4H-ZnS in P6_3mc, under +1.6% of biaxial strain in the (0001) plane; LDA; calculated widest DOS gap near the Fermi level E_F 1.834 eV; calculated HOMO-LUMO gap 1.834 eV [measured: unstrained ZnS (4H, P63mc): band gap = 3.85 eV]
Al4P2AsSb in Cm, (010) slab, 6.1 Å film; r²SCAN+rVV10; electron affinity (EA) 5.09 eV
Ge2BiSb3Se8 in Cm; PET-OMat-S (machine-learned potential); formation energy from the elements -0.20 eV atom⁻¹
InGa5As6 in P3m1, Ga-site Zn (site 2 of 5), 1 in 20; PBE (remark: doubtful: it includes the strain energy of another functional's geometry); substitutional energy 0.51 eV